Simulation summary

DFT (PBEsol) gives K2Tl3 (I4/mmm) a cell volume per atom of 38.1 Å^3/atom.
TM gives TiCo2Si6 (P-3m1) (-3% biaxial strain in the (11-20) plane) a DOS near E_F (about ±0.2 eV) of 0.355 states/eV per atom.
r2SCAN meta-GGA gives TiMoHfO9 (P4mm) a formation energy from the elements of -1.94 eV/atom.
r2SCAN+D3(BJ) gives P2S3 (P21/m) an optical reflectivity at a wavelength of 589 nm of 53.45 %, a refractive index n (λ = 589 nm) of 3.616, an imaginary part of the refractive index at 589 nm of 3.125, a refractive index n (λ = 193 nm) of 1.661 and an imaginary part of the refractive index at 193 nm of 1.831.